Computed values

## interstitial O near the SiO2/Al0.25Ga0.75N interfaces on both polar faces, 5.1 Å into the Al0.25Ga0.75N from interface 2, the N face, (000-1), of Al0.25Ga0.75N against SiO2, bonded to 2 Al + 2 Ga at charge +2, bonded to 3 Al at charge -2
r2SCAN meta-GGA results
remark: one site in one model; includes a wider rearrangement of the stack; the defect moves or rebonds away from this site; the same calculation in HSE06 missed its lab check
effective correlation energy U (charge +1): 0.41 eV
effective correlation energy U (charge 0): 1.42 eV

## the reaction HfH(cyclo[CCHCHCHCH])(NH)* → HfH(cyclo[CCHCHCHCH])* + NH* on Hf/N-terminated HfN(100)
harmonic transition-state theory on optB88-vdW//rev-vdW-DF2 results
remark: the same calculation in rev-vdW-DF2 missed its lab check on barriers
log10 of the forward rate constant in s⁻¹ (200 °C): -11.2
log10 of the forward rate constant in s⁻¹ (300 °C): -7.1
log10 of the forward rate constant in s⁻¹ (400 °C): -4.2
log10 of the backward rate constant in s⁻¹ (300 °C, per site at unit coverages): 9.3

## zincblende GaAs, Ta on the Ga site, μ_tot(q = +2) = 0 μB, μ_tot(q = +1) = 1 μB
DD-r²SCAN results
remark: such values missed their lab check
vertical emission energy if radiative (electron capture at charge +2): 1.08 eV
vertical photoionization energy (electron release from charge +1): 1.30 eV
vertical photoionization energy (hole release from charge +2): 0.27 eV

## a-Ga2O3, one Kr atom, at one cell's bottleneck, in a ring of 6 Ga and 6 O atoms, centred 1.96 Å from the nearest atom of the undisturbed glass, closest contact Kr to O 2.52 Å
r²SCAN on r²SCAN+rVV10 geometries results
remark: not checked against measurements; a learned potential made the glass; bonds of the glass change; the barrier is only a lower bound for its path; a lower path may be missing
barrier to permeation (highest point of the easiest path through the glass, relative to the free gas): 5.10 eV
barrier to diffusion (highest point of the easiest path through the glass, relative to the lowest site): 3.50 eV

## diffusion of the interstitial O along the coincidence interface of Pnma NiSi(010) with two sheets of graphene, matched at 4:21 surface cells, rotated by 12.6°, graphene strained by 2.4% and 1%
RPBE+D4 results
remark: the same calculation in r2SCAN missed its lab check; an idealized interface
migration barrier (along [100]): 1.96 eV
migration barrier (along [00-1]): 1.96 eV

## surface reaction Si2Cl6(a) → SiCl2SiCl3(a) + Cl(a) on the Si termination of TaSi2(10-12) in the presence of 11.8 preadsorbed Si atoms per nm², surface cell area 1.53 nm²
harmonic transition-state theory on r²SCAN+rVV10//rev-vdW-DF2 results
remark: the same calculation in rev-vdW-DF2 missed its lab check on clean surfaces' barriers; may be too fast, as any rise to the separated fragments isn't counted
log10 of the forward rate constant in s⁻¹ (200 °C): 4.1
log10 of the forward rate constant in s⁻¹ (300 °C): 5.5
log10 of the forward rate constant in s⁻¹ (400 °C): 6.5
log10 of the reaction probability per collision from the gas (300 °C): -6.1

## near-interface C dangling bond (Si3 backbonds) + NH2, SiO2 on polar 4H-SiC, at a depth of 1.0 Å in 4H-SiC, measured from interface 2 between its C face (000-1) and SiO2
r2SCAN meta-GGA results
remark: one site in one model; its depth differs with its charge; this method missed its lab check
N-H bond length (charge state 0): 1.006 Å
harmonic N-H stretch wavenumber (charge state 0): 3575 cm-1
anharmonic N-H stretch wavenumber (charge state 0): 3418 cm-1
harmonic N-D stretch wavenumber (charge state 0): 2613 cm-1
anharmonic N-D stretch wavenumber (charge state 0): 2528 cm-1

## non-crystalline In-Ga oxide of metal composition In:Ga = 1:1, H atom (neighbours Ga at 1.63 Å (which has 2 O), In at 2.14 Å (5 O), In at 2.43 Å (5 O); nearest O at 2.57 and 2.63 Å) at an O vacancy holding one H (charge 0; as H on metal; the missing O was bonded to 3 In and 1 Ga; nearest metals Ga at 1.7 Å, In at 2.2 Å, In at 2.7 Å, In at 2.8 Å and Ga at 3.5 Å)
LAK on r²SCAN geometries results
remark: a learned potential made the glass; this form is never the stable one in HSE06
net s spin on the atom (in its PAW sphere): 0.031 electrons

## CH3C(O)CC(CH3)O* on Al/Rh-terminated RhAl(110) precovered with 5.9 O*/nm², surface cell area 1.01 nm²
rev-vdW-DF2 results
remark: the surface itself rearranges
net Bader charge on the adsorbate: -1.22 e
work function change on adsorption: -1.07 eV
highest harmonic wavenumber of the adsorbate: 3090 cm-1

## one Y atom on free-standing monolayer 1H-MoSe2 with a vacancy of one Mo and three of its Se neighbours (cut from the upper face), at the transition state for passing through
r²SCAN+rVV10 results
height above the sheet's mid-plane: -0.66 Å
Bader charge of Y: 1.71 e
Hirshfeld moment of Y: 0.23 μB
net spin moment: 3 μB
shortest Y-Se distance: 2.67 Å
shortest Y-Mo distance: 3.10 Å

## non-crystalline In-Ga oxide of metal composition In:Ga = 1:5, Ga atom (bonded to 4 O; 2.22 Å from the defect) at interstitial H (charge -1; as a hydroxyl; nearest metals Ga at 2.2 Å, Ga at 2.4 Å, In at 2.7 Å, In at 3.0 Å and Ga at 3.2 Å)
r2SCAN meta-GGA results
remark: not checked against measurements; a learned potential made the glass; metals trap two of the electrons, and in HSE06 such forms are almost never as stable as charge +1; includes a lasting rearrangement of the glass; without the cell's charged background, about 0.2 eV higher per unit of positive charge; with the core hole its sign may differ
initial-state Ga 1s binding-energy shift (relative to its element's mean in the defect-free film): 0.19 eV
initial-state Ga 1s binding-energy shift (relative to the same atom without the defect): -0.16 eV

## Si-H scission by NH2O⁻ (aq., Si(OSiH3)2(SiH3)-H cluster for native Si oxide), explicit solvation by 3 further H2O, 1 mol dm⁻³ etchant, by an associative mechanism
LC-ωPBE-D3(BJ)/SMD//B3LYP-D4 results
remark: this method missed its lab check
Gibbs energy of the reactant complex relative to the separated reactants (25 °C): 31.6 kJ/mol
Gibbs energy of the intermediate relative to the separated reactants (adduct, 25 °C): -13.1 kJ/mol
Gibbs energy of the second transition state relative to the separated reactants (Si-H breaks and H transfer, 25 °C): 36.1 kJ/mol
Gibbs energy of the product complex relative to the separated reactants (25 °C): -88.5 kJ/mol

## atomic H adsorbed on Si-terminated IrSi(011) (axes b < a < c) precovered with 7.6 Si per nm², surface cell area 1.57 nm²
rev-vdW-DF2 results
remark: this method missed its lab check on clean surfaces
formation energy (against H2(g)): -0.50 eV
change in adsorption energy from the clean surface (positive if weaker): -0.13 eV

## ZrO2(-111) (monoclinic, hydroxylated, bridging OH at 4.5 nm⁻²), C atom (bonded to 3 H and O) of intact adsorbed Hf(MeCp)2Me(OMe), adsorbate coverage of 0.75 per nm²
HSE06 ΔSCF on r²SCAN+rVV10 geometries results
remark: its lab check passed, but had no case like this
core-level C 1s binding energy (from the vacuum level of the adsorbate-free surface, calibrated to one measured line): 290.76 eV

## amorphous mixed oxide of indium, gallium and zinc in the atomic proportions 3:2:1, O atom (of those within 4 Å) whose 1s level changes most at an O vacancy holding one H (charge +1)
r2SCAN meta-GGA results
remark: such values missed their lab check; a learned potential made the glass; some sites include a lasting rearrangement of the glass
size of the quadrupole coupling C_Q of ¹⁷O (mean over the 5 sites where it's bonded to 3 In and 1 Ga): 2.47 MHz
size of the quadrupole coupling C_Q of ¹⁷O (mean over the 3 sites where it's bonded to 1 In and 2 Ga): 4.64 MHz
size of the quadrupole coupling C_Q of ¹⁷O (mean over the 3 sites where it's bonded to 1 In, 2 Ga and 1 Zn): 2.15 MHz

## amorphous mixed oxide of indium, gallium and zinc in the atomic proportions 1:4:1, Ga atom (bonded to 4 O; 3.30 Å from the defect) at interstitial H (charge +1; as a hydroxyl; nearest metals Ga at 2.4 Å, Ga at 2.4 Å, Ga at 2.8 Å, Zn at 2.9 Å and Ga at 3.0 Å)
LAK on r²SCAN geometries results
remark: such values missed their lab check; a learned potential made the glass
quadrupole coupling C_Q of ⁷¹Ga: -17.4 MHz

## CdTe in F-43m, shear plane (110), shear direction [001], remaining stresses zero
r2SCAN meta-GGA results
stiffness of the softest long-wavelength acoustic wave (at 24.5% shear strain): 0.3 GPa

## amorphous mixed oxide of indium, gallium and zinc in the atomic proportions 3:1:2, O atom (bonded to 3 In and 1 Zn; 3.53 Å from the defect) at an O vacancy holding one H (charge +1; as H on metal; the missing O was bonded to 3 In and 1 Ga; nearest metals Ga at 1.9 Å, In at 2.2 Å, In at 2.3 Å, In at 2.7 Å and Zn at 3.0 Å)
HSE06 on r²SCAN geometries results
remark: such values missed their lab check; a learned potential made the glass
quadrupole coupling C_Q of ¹⁷O: -3.41 MHz

## wurtzite GaN, Al on the Ga site adjacent to Mn on the Ga site, charge 0, spin 2, about Cs symmetry, nucleus: Mn with 4 N at 1.95 to 2.02 Å, part of the defect and with the most spin
DD-PBE0 on HSE06 geometries results
remark: not checked against measurements
quadrupole coupling eQVzz/h of ⁵⁵Mn: -47.4 MHz

## Si(111)–OH, one impact of a neutral 25 eV Ar atom, along the surface normal, aiming point 0.1 Å from the uppermost Si atom, trajectory missing H 2.1 Å above the top by 0.70 Å and O 1.7 Å above the top by 0.18 Å, 0 K slab
r²SCAN molecular dynamics results
remark: one trajectory, not a mean
kinetic energy of the atoms that stay (at the run's end, after 349 fs): 4.02 eV
gain in potential energy (at the run's end, after 349 fs): 11.49 eV
energy carried off by the damping that stands for the surrounding solid (at the run's end, after 349 fs): 9.41 eV

## ScAl in Pm-3m, free-standing 0.58 nm diameter [111] nanowire, 8 atoms per repeat, as Al4Sc4
PBEsol on rescaled r²SCAN geometries results
remark: partly reconstructed from the ideal cut
density of states at the Fermi level: 1.09 states/(eV atom)

## gas-phase protolysis InCp + CH3C(O)OH → In(CH3C(O)O) + CpH
ωB97M-V//ωB97X-D3(BJ) results
Eckart tunneling factor at the highest transition state (100 °C): 4.7
Eckart tunneling factor at the highest transition state (200 °C): 2.5
Eckart tunneling factor at the highest transition state (300 °C): 1.9
Eckart tunneling factor at the highest transition state (400 °C): 1.6

## a vacancy of W in free-standing monolayer 2H-WSe2
HSE06 hybrid DFT results
remark: a charge is only barely stable; such values missed their lab check
transition level above valence band (+1/0): 0.13 eV
transition level below conduction band (+1/0): 1.95 eV
transition level relative to the vacuum level (+1/0): -5.35 eV

## one platinum atom adsorbed on a 1T-phase HfS2 monolayer
DFT (PBEsol) results
remark: the same calculation in r2SCAN+rVV10 missed its lab check on barriers
hopping diffusion barrier in the easiest direction: 0.666 eV

## HfZrO4 in P-1, Co on Zr's site, an ordered alloy, with the pure elements as reservoirs
HSE06 hybrid DFT results
remark: a hybrid suits this metal reservoir poorly; not checked against measurements
formation energy with Fermi level in mid gap: 7.37 eV
most stable charge with Fermi level in mid gap: -2 e
formation energy with Fermi level at valence band top (charge +1): 9.28 eV
formation energy with Fermi level at valence band top (charge 0): 9.99 eV
formation energy with Fermi level at valence band top (charge -1): 10.71 eV
formation energy with Fermi level at valence band top (charge -2): 12.82 eV

## [Co(C2H7NO)(H2O)4]3+ + C2H7NO = [Co(C2H7NO)2(H2O)2]3+ + 2 H2O (aqueous), ligand, in any protonation state: ethanolamine
DLPNO-CCSD(T)/CBS//B3LYP-D4 plus ωB97M-V/SMD solvation with no outer waters results
remark: the same calculation in ωB97M-V/SMD missed its lab check; the method's mean absolute error on like measurements is 9.5 log units
log10 of the binding constant at 25 °C: 16.7

## short-circuited Mo(110)/wurtzite Al0.67Sc0.33N(0001)/Mo(110) capacitor, 8 cation planes thick, ordered alloy with zigzag chains of the rarer cation, bcc Mo strained to fit the film, abrupt single-domain model, with W in place of the metal of the electrode's first plane at its top interface, polarized away from the top interface, at the interface that the polarization points toward
r²SCAN+rVV10 results
remark: not checked against measurements
areal density of contacts from the film's N to the electrode's Mo: 1.2 per nm²
shortest length of contacts from the film's N to the electrode's Mo: 2.64 Å
mean length of contacts from the film's N to the electrode's Mo: 2.64 Å
areal density of contacts from the film's Al to the electrode's Mo: 14.5 per nm²
shortest length of contacts from the film's Al to the electrode's Mo: 2.76 Å
mean length of contacts from the film's Al to the electrode's Mo: 2.91 Å

## bare Ir(111), band of the rock of CH2 bonded to C and Zn (mixed with the rock of CH3 bonded to C; one mode per cell) at the reacting site after the step ZnEt2 → ZnEt* + Et*, 1.0 nm² cell
DFT (PBEsol) results
remark: such values missed their lab check in r2SCAN+rVV10; the product may have lower forms
harmonic wavenumber: 596 cm-1

## pristine ruthenium (0001) substrate, Hf atom (bonded to H, 6 C and 2 Cl, and to 3 Ru of the surface) of intact adsorbed HfCp2Cl2, adsorbate coverage of 0.99 per nm²
r²SCAN ΔSCF on r²SCAN+rVV10 geometries results
remark: its lab check passed, but had no case like this; partly dissociated, with a bond stretched by over 18%; its calibration, in a metal, may not carry over; less sure for a transition metal in a compound
core-level Hf 4f7/2 binding energy (from the Fermi level, calibrated to one measured line): 15.52 eV

## non-crystalline In-Ga oxide of metal composition In:Ga = 3:1, O atom (bonded to 1 In and 3 Ga; to 1 In and 2 Ga without the defect; 2.56 Å from the defect) at an O vacancy holding one H (charge -1; as H on metal; the missing O was bonded to 3 In and 1 Ga; nearest metals Ga at 1.7 Å, In at 1.9 Å, In at 2.4 Å, In at 2.5 Å and In at 3.6 Å)
r2SCAN meta-GGA results
remark: such values missed their lab check; a learned potential made the glass; it may ionize in a larger cell; metals trap two of the electrons, and in HSE06 such forms are almost never as stable as charge +1
quadrupole coupling C_Q of ¹⁷O: -4.49 MHz
field-gradient asymmetry η: 0.56

## amorphous Zr2Al2O7, reaction Zr-O + H2 → Zr-H + H-O of one molecule with one Zr-O bond, at one 2 Å bond picked for a low product, with the attacked Zr bonded to 6 O, and the leaving O to 3 Zr at angles of 103° and 126° to the bond
transition-state theory on r²SCAN+rVV10 results
remark: not checked against measurements; a learned potential made the glass; other bonds change too; may be several orders of magnitude too high; the search is unsure in glasses with a metal; includes the molecule's move from another atom, where it may react more easily; the attacked bond doesn't fully break; no tunnelling or back reaction
log10 of the rate constant in s⁻¹ (once the molecule is beside the bond, 25 °C): 4.3

## near-interface Si dangling bond with three O back-bonds at SiO2/Si-strained Si0.75Ge0.25(110), 4.3 Å into the amorphous SiO2 from interface 2, total charge 0, reaction: Si• + HCl → Si-Cl + H
LC-ωPBE results
remark: one path at one site in one model; an end point may not be fully relaxed; not checked against measurements
reaction energy (final less initial state): -0.91 eV